According to PBEsol, orthorhombic Mg$_2$SO (No. 65) has a min. optical phonon freq. at Γ (imag. as negative) of 52.20 cm⁻¹, a mean electronic dielectric constant ε$_∞$ of 3.763 and an isotropically averaged refractive index n(λ → ∞) of 1.940.